amorphous In-Ga-Zn oxide (In:Ga:Zn = 3:1:2), O atom (bonded to 3 In and 1 Zn; 3.06 Å from the defect) at an O vacancy holding one H (charge -1; as H on metal; the missing O was bonded to 2 In and 1 Ga; nearest metals In at 2.0 Å, In at 2.3 Å, Ga at 2.4 Å, Ga at 3.0 Å and Zn at 3.5 Å) by DFT-r2SCAN (remark: such values missed their lab check; a learned potential made the glass; metals trap two of the electrons, and in HSE06 such forms are almost never as stable as charge +1) => oxygen-17 quadrupolar coupling C_Q -2.45 MHz, asymmetry parameter of the nuclear quadrupole interaction 0.44
a-In–Ga–Zn–O with cation ratio In:Ga:Zn = 2:1:3, O atom (bonded to 2 In and 2 Zn; to 3 In and 1 Zn without the defect; 3.75 Å from the defect) at interstitial H (charge +1; as a hydroxyl; nearest metals In at 2.3 Å, Zn at 2.5 Å, In at 2.6 Å, Zn at 3.0 Å and In at 3.1 Å) by LAK on r2SCAN geometries (remark: such values missed their lab check; a learned potential made the glass) => oxygen-17 quadrupolar coupling C_Q 2.72 MHz
bare (110)-oriented tungsten surface, surface W atom (bonded to H and 10 W; level with the adsorbate-free surface's top heavy atom; one of 6 alike) beside reacted AsH3 (split into As (on W) and 3 × H (on W)), coverage 0.88 per nm² by RPBE ΔSCF on r2SCAN+rVV10 geometries (remark: its lab check passed, but had no case like this; other products may be lower) => Fermi-referenced W 4f7/2 XPS binding energy calibrated to a single measured peak 31.19 eV, XPS chemical shift of W 4f7/2 from the substrate component -0.20 eV
clean TiN(100) versus NH2/NH-terminated amorphous Si3N4 (4.3 and 4.3 nm⁻², respectively), initial uptake of (benzene)(1,3-cyclohexadiene)ruthenium after the inhibitor acetylacetone (enol) (100 Pa; a layer with a one-molecule gap in each cell wherever it stays), precursor at 10 Pa by transition-state theory on r2SCAN+rVV10 (no better than guessing on published processes) (remark: this method missed its lab check on sticking probabilities; first steps on ideal surfaces, not a film's selectivity; one patch of a glass that a learned potential made; the limits are for a further step that takes 1 s or no time; the slab has a lower form; this approach missed its lab check on selectivity; uptake on Si3N4 may be too low; uptake on TiN(100) is rough) => lower limit of log10(uptake rate on TiN(100) / uptake rate on Si3N4) at 150 °C -5.0, lower limit of log10(uptake rate on TiN(100) / uptake rate on Si3N4) at 250 °C -6.4, lower limit of log10(uptake rate on TiN(100) / uptake rate on Si3N4) at 350 °C -7.3, upper limit of log10 of the uptake rate on TiN(100) over that on Si3N4 at 150 °C 4.8, upper limit of log10 of the uptake rate on TiN(100) over that on Si3N4 at 250 °C 6.6, upper limit of log10 of the uptake rate on TiN(100) over that on Si3N4 at 350 °C 7.7